DFT results

Formula	Space group	System	Functional	Remark	Average electron effective mass [m0]
WMoS4	R3m	+2.4% biaxial strain in the (0001) plane, other dimensions held	GFN1-xTB (tight binding)	doubtful: it relaxed to a cell whose proportions differ from the given one's by over 8%	0.79
rhombohedral Ga3AlO6	R3, rhombohedral	biaxial ε∥ = -0.8%, (0001) plane	r²SCAN+D4	-	0.31
cubic K2Sn2O3	-	biaxial ε∥ = +0.8%, (111) plane	WC	doubtful	0.62
monoclinic titanium orthosilicate	C2/m, monoclinic	uniaxial [010] strain of -1.5%	GGA-PBEsol	doubtful	5.47